DFT results

1. In7GaP6As2 (Pm, #6), neutral vacant In site (site 7 of 7), pure-element reservoirs, 32-atom supercell: r2SCAN+D4 formation enthalpy 4.1 eV
2. NaBS2 (R-3c, #167), Pb on the Na site, x_Pb = 16.7%: DFT-LDA (remark: doubtful: the moment doesn't fit the electron count, so bands are partly filled on this k-mesh) M_tot per cell 0.859 μB, largest on-site spin moment 0.101 μB
3. Sr2Bi2O2Te3 (C2/m), neutral Te-on-Bi antisite, 27-atom cell, from the pure elements: r2SCAN+D3(BJ) formation enthalpy 1.6 eV
4. NiZnGa (P42/mmc, #131), Fe on the Ni site, x_Fe = 12.5%: r2SCAN meta-GGA a-axis length 4.132 Å, length of lattice vector c 5.177 Å, average nearest-neighbor distance at the 10-coordinate dopant site 2.458 Å, ΔV_atom/V_atom 0.029 %
5. rhombohedral double perovskite Ba2BiTaO6, Mo on the Bi site, substituted fraction x = 1/4: r2SCAN meta-GGA M_tot per cell 3 μB
6. Au8Ag3Ga2(110) (Cmmm, #65), 20.9 Å thick: r2SCAN meta-GGA WF 4.7 eV
7. Y2TaNbN4O2 (Pm, #6): HSE06 hybrid DFT (remark: doubtful) conduction-band effective mass 1.08 mₑ
8. Ba4SiGe (R-3m, #166), neutral vacant Ba site (next to 1 Ge and 3 Si), cell size N_atoms = 24: r2SCAN50 largest on-site spin moment 0.529 μB
9. BaMg(110) (P4/mmm, #123), 12.2 Å thick: GGA-PBEsol nearest-neighbor distance averaged over all atoms 3.564 Å, z_max − z_min of the slab's atomic positions 9.389 Å, minimum distance between any two atoms 3.535 Å
10. HfZr2S3Se3, two-dimensional crystal: r2SCAN+D3(BJ) (remark: doubtful) ionization potential (IP) 6.2 eV
11. Cu2GeS3 (Imm2), B substituting for Ge, 1 in 5: r2SCAN meta-GGA a-axis length 3.643 Å, lattice constant b 10.98 Å, length of lattice vector c 5.287 Å, average nearest-neighbor distance at the 4-coordinate dopant site 1.980 Å, ΔV_atom/V_atom -3.720 %
12. Ti2In(11-20) (P63/mmc, #194), 9.4 Å thick: r2SCAN meta-GGA nearest-neighbor distance averaged over all atoms 2.782 Å, z_max − z_min of the slab's atomic positions 7.566 Å, minimum distance between any two atoms 2.721 Å
13. Mg2AgGeTe4 (I-42m, #121), Si on the Ge site, substituted fraction x = 1/5: DFT-LDA (remark: doubtful: it includes the strain energy of another functional's geometry) ΔE_sub 0.1 eV
14. Rh2Pt7 (P-31m, #162): HSE06 hybrid DFT electronic density of states near the Fermi level (within about 0.2 eV) 1.439 states/eV per atom
15. Pd5AgSn3 (P63/mcm): HSE06 hybrid DFT electronic density of states near the Fermi level (within about 0.4 eV) 0.265 states/eV per atom
16. SnS (I4/m, #87): DFT-LDA (remark: doubtful: it includes the strain energy of another functional's geometry) formation energy from the elements -0.4 eV per atom; vs measured: SnS (Pnma): formation enthalpy -100 kJ/mol (298 K)
17. Sr4Ca4Mg3Ag (P1): vdW-DF-cx electronic density of states near the Fermi level (within about 0.4 eV) 1.000 states/eV per atom
18. Ti5MnIr6 (Immm, #71), neutral vacant Ir site (13-fold site), cell size N_atoms = 24: PBEsol+DMFT highest long-lived on-site d-electron moment in the paramagnetic (PM) phase 1.875 μB, instantaneous d-shell moment (maximum over sites) 2.650 μB
19. ZnMoO4(001) (P2/c, #13), 7.3 Å thick: r2SCAN meta-GGA electron affinity (EA) 5.2 eV
20. Ti4NiAl7(001) (Immm, #71), 18.0 Å thick: r2SCAN meta-GGA electronic density of states near the Fermi level (within about 0.2 eV) 0.601 states/eV per atom
21. Sc6IrAg5(010) (Cmmm, #65), 21.4 Å thick: r2SCAN+D3(BJ)+SOC (remark: doubtful: it includes the strain energy of another functional's geometry) surface energy 1.5 J/m²
22. ScZrSi (P31m, #157), Ge on the Si site (next to 6 Sc and 3 Zr), substituted fraction x = 1/18: r2SCAN-L electronic density of states near the Fermi level (within about 0.4 eV) 1.060 states/eV per atom
23. YSc5C2 (C2/m, #12): PET-OMAD-S (machine-learned potential) formation energy from the elements -0.3 eV per atom
24. Ti2Se(100) (C2/m, #12), 13.7 Å thick: GGA-PBEsol surface energy 1.1 J/m²
25. CsLiCuAgBr4 (C2): r2SCAN meta-GGA formation energy from the elements -1.2 eV per atom
26. Sc3In3Al2N8 (P3m1, #156), neutral antisite Sc on the Al sublattice (site 1 of 2), cell size N_atoms = 32: DSH calculated max. energy gap near EF 3.296 eV, calculated gap between the highest occupied and lowest unoccupied levels 3.296 eV
27. CuSiF6 (P-1, #2): SevenNet-l3i5 (machine-learned potential) V/N 11 Å³/atom
28. Mg2LaY2 (Cmcm, #63): GGA-PBEsol V/N 29 Å³/atom
29. Ca2ScSbO6 (P21/c), (010) surface, 5.6 Å film: r2SCAN meta-GGA ionization potential (IP) 5.8 eV
30. Ti2Ni2GeSi (Pmc21, #26): SevenNet-l3i5 (machine-learned potential) formation energy from the elements -0.8 eV per atom
31. MnP-type IrSi(110) (Pnma, #62), 5.6 Å thick: GGA-PBEsol surface energy 2.4 J/m²
32. fluorite PaO2(111), 12.5 Å thick: r2SCAN meta-GGA nearest-neighbor distance averaged over all atoms 2.328 Å, z_max − z_min of the slab's atomic positions 10.96 Å, minimum distance between any two atoms 2.279 Å